DFT results

Ba2O(SO4) (C2/m) was studied in r²SCAN, where its Ba 5p electron count per atom (filled states) equals 5.9, its mean energy of the filled barium 5p states measured from the valence band edge equals -11.17 eV, its S 3p electron count per atom (filled states) equals 1.2, its mean energy of the filled sulfur 3p states measured from the valence band edge equals -7.65 eV, its O 2p electron count per atom (filled states) equals 5.1 and its mean energy of the filled oxygen 2p states measured from the valence band edge equals -3.70 eV. Within r²SCAN, BaZnGa3 (I4mm) is found to have an ε_2 at 3 eV excluding the intraband (Drude) term of 19 and an ε_2 at 5 eV excluding the intraband (Drude) term of 5.4.